Within r2SCAN+rVV10, the reaction PH3(g) → PH2* + H* (dissociative adsorption; PH2 goes to the Ga atom and H to the N atom) at two bonded surface atoms (bare Ga and bare N) on clean (11-20) GaN (1.14 nm² supercell) (remark: not checked against measurements) is found to have an initial-state adsorption energy ΔE_ads (negative if energetically favourable) of -1.03 eV and a reaction energy relative to the separated reactants of -1.65 eV.
Within RPBE//rev-vdW-DF2, dissociation of adsorbed CH2OH into adsorbed CH2 and OH on Al/Cu-terminated η2-CuAl(001) (axis setting b < c < a) is found to have a forward barrier E_a,fwd, referenced to the adsorbed reactant of 0.65 eV.
A surface Zr atom (bonded to 6 O, and to Cl of the adsorbate; 1.1 Å below the adsorbate-free surface's top heavy atom) beside reacted SiMe3Cl (split into C3H9Si (on O) and Cl (on Zr)) on ZrO2(001) (monoclinic, hydroxylated, bridging OH at 7.5 nm⁻²) (adsorbate coverage of 0.93 per nm²) was studied in r2SCAN ΔSCF on r2SCAN+rVV10 geometries (remark: its lab check passed, but had no case like this; its calibration, in a metal, may not carry over; other products may be lower; less sure for a transition metal in a compound), where its BE(Zr 3d5/2) relative to E_vac of the surface prior to adsorption (single-line experimental calibration) equals 186.51 eV.
the gas-phase silylation CoCl2 + Si2H6 → Co(SiH3)Cl + SiH3Cl was studied in r2SCAN-D4//ωB97X-D3(BJ) (remark: not checked against measurements), where its Δ_rH(298 K) equals 63.1 kJ mol⁻¹.
Within LAK on r2SCAN geometries, an O atom (bonded to 4 Zn; 3.14 Å from the defect) at an O vacancy (charge 0; the missing O was bonded to 1 Ga and 2 Zn; nearest metals Ga at 1.5 Å, Zn at 1.5 Å, Zn at 1.8 Å, Ga at 3.1 Å and Zn at 3.2 Å) in amorphous Ga-Zn oxide (Ga:Zn = 1:5) (remark: such values missed their lab check; a learned potential made the glass) is found to have a ¹⁷O quadrupolar coupling constant C_Q of -0.50 MHz.
the fragmentation of surface-bound CHCHCHCCCH into surface-bound CHCHCHCC and CH on the silicon-terminated (10-11) face of MoSi2 in its hexagonal form was studied in harmonic transition-state theory on optB88-vdW//rev-vdW-DF2 (remark: the same calculation in rev-vdW-DF2 missed its lab check on barriers), where its lg(k_fwd/s⁻¹) at 200 °C equals -2.6, its lg(k_fwd/s⁻¹) at 300 °C equals 0.2 and its lg(k_fwd/s⁻¹) at 400 °C equals 2.2.
Within RPBE, a Rh monomer on Os(0001) (remark: the same calculation in r2SCAN+rVV10 missed its lab check on barriers) is found to have an activation energy for adatom hopping along the easiest direction of 0.448 eV.
Within RPBE + harmonic transition-state theory on rescaled r2SCAN geometries and vibrations, interstitial F diffusion in ZrB2 (P6/mmm, No. 191) (fastest direction, in the (001) plane, at 1 bar F2, assuming a dilute solution and no compound formation) (remark: not checked against measurements) is found to have a log10 permeability in atoms/(m·s) at 100 °C of -42.4, a log10 permeability in atoms/(m·s) at 400 °C of -15.7 and a log10 permeability in atoms/(m·s) at 800 °C of -3.2.